Simulation summary

r2SCAN gives a (100) slab of SmNi2Ge2 (space group I4/mmm) (4.1 Å thick film) (remark: doubtful: it includes the strain energy of another functional's geometry) an E_surf of 1.30 J/m2. PBEsol predicts that a (10-10) slab of LaRh2 (space group P63/mmc) (13.9 Å thick film) has an E_surf of 1.62 J/m2.